{"compound": "amorphous SiOₓ with x = 1.75 (modelled as Si40O70)", "system": "reaction Si-Si + NH3 → Si-NH2 + H-Si of one molecule with one Si-Si bond, mean over 3 typical bonds", "method": "PBE0-D3(BJ) on r2SCAN+rVV10 geometries", "remark": "barely checked against measurements; the glass is a bond-switching model; probably about 0.2 eV too low, to judge by coupled cluster on molecules; many such bonds gave no path; at some sites the search may have missed a lower form", "E(TS) − E(free molecule) − E(empty glass) [eV]": 2.96}